DFT results

formula, symmetry, functional, remark, result, expt.
RuCoNi2, "F-43m, no. 216", optB88-vdW, doubtful: it includes the strain energy of another functional's geometry, formation energy 0.23 eV/atom, -
WMo2, "Fmmm, no. 69", RPBE, -, theoretical bandgap energy 0.00 eV, -
InCuF2Cl2, "P4mm, no. 99", PBE+D3(BJ), -, formation energy -1.28 eV/atom, -
B2 YAu, Pm-3m, PBEsol, -, stiffness matrix element C44 37.76 GPa; melting point 1792 K; Voigt-Reuss-Hill Poisson ratio ν_VRH 0.335; longitudinal wave speed cL in a polycrystal 3.670 km s⁻¹; vt (polycrystal) 1.830 km s⁻¹; Debye characteristic temperature from elastic data 216.9 K, melting point = 1873 K (B2)